First-principles data

r²SCAN run on Cr2Pd9Au (P4/mmm) finished: magnetic moment = 0.00 μB per atom
r2SCAN+rVV10 run on monoclinic CsTlNbCl6 (cesium thallium niobium chloride) (#15) finished: magnetic moment = 0.11 μB per atom
r2SCAN+U run on tetragonal NaNiAlF6 (sodium nickel aluminum fluoride) (#102) finished: magnetic moment = 0.00 μB per atom
r2SCAN+U+rVV10 run on tetragonal Ca2MnO3Cl (#129) finished: magnetic moment = 0.00 μB per atom